PET-MAD predicts that the (110) surface of FeCo4Ga3 (P4/mmm) has a MLIP molecular adsorption energy of N2 (MLIP-relaxed structures) of -0.92 eV.